Calculated properties

With HSE06, we obtain for Hg2SiSe4 [I-42m] a calculated direct band gap of 1.713 eV, a polycrystalline shear modulus in the Voigt-Reuss-Hill approximation of 14.91 GPa, a modulus of elasticity (Hill average) of 38.48 GPa, a single-crystal elastic constant C11 of 43.28 GPa, a single-crystal elastic constant C12 of 18.66 GPa and a single-crystal elastic constant C13 of 27.00 GPa.
Calculations on Ca2ZnO3 [P-3m1] with DD-r2SCANH yield a calculated direct band gap of 5.947 eV.
With r2SCAN0, we obtain for GeH₂ClI [Pna2₁, No. 33] (at 4 GPa) a calculated direct band gap of 5.233 eV.
With rev-vdW-DF2, we obtain for GaBr2I [C2/m] a calculated direct band gap of 1.654 eV.
Calculations on Y₂PdZnO₆ [R-3, No. 148] with DD-RSH-CAM yield a calculated direct band gap of 4.331 eV.
In the lab, unstrained SiC (3C, F-43m) shows a smallest direct gap of 6.0 eV (298 K). With HSE06, we obtain for 8H-silicon carbide [P6₃mc, No. 186] ([11-20]–[1-100] shear strain: +1.8%) a calculated direct band gap of 3.832 eV, a median optical transition energy of 8.888 eV, an energy difference ΔE with respect to the unstrained lattice of 2.130 meV per atom and a shear stress σs of 3.693 GPa.
With HSE06, we obtain for Sn₂Sb₂Te₃S₂ [Cm, No. 8] a calculated direct band gap of 0.465 eV.
Calculations on SiGeO₄ [I-4, No. 82] with optPBE-vdW yield a calculated direct band gap of 4.858 eV.
Calculations on In8P7Sb [P-4m2] with evGW0@r2SCAN yield a calculated direct band gap of 0.954 eV.
With LDA, we obtain for CoTeCl [P-1] (on the lattice of CoSeCl) a calculated direct band gap of 0.484 eV.
Calculations on NaBaHgBi [F-43m, No. 216] with LAK yield a calculated direct band gap of 1.010 eV.
With mTASK, we obtain for Mg₆GeO₈ [Fm-3m, No. 225] a calculated direct band gap of 6.968 eV.
Calculations on K2PdHg2Cl8 [C2/m] (+1.5% biaxial strain in the (100) plane) with LDA (remark: doubtful: it relaxed to a cell whose proportions differ from the given one's by over 8%) yield a calculated direct band gap of 1.463 eV.
Calculations on RhBiSe [P213] (at 3 GPa) with HSE06 yield a calculated direct band gap of 1.052 eV.
Calculations on C2Cl2FNS [P212121] (+3.6% biaxial strain in the (001) plane, other dimensions held) with HSEsol yield a calculated direct band gap of 5.187 eV.
With PBE0-1/3, we obtain for KBe₄As₃ [P4/mmm, No. 123] a calculated direct band gap of 2.586 eV.